First-principles data

Formula  Case  Method  Remark  Energy barrier measured from the adsorbed state [eV]  Relative energy of the transition state (zero = separated reactants) [eV]  Reverse barrier [eV]  ΔE‡_overall, largest rise from any state to a subsequent one [eV]
otherwise H-covered 4H-SiC(000-1) with bilayer steps  reaction SiCl4(g) → SiCl3* + Cl* (dissociative adsorption; SiCl3 goes to the C atom and Cl to the Si atom) at an atom of a step's edge and a top atom bonded to it (bare Si and bare C), 2.62 nm² cell  r2SCAN+rVV10  this method missed its lab check on barriers  0.14  -0.27  3.07  0.14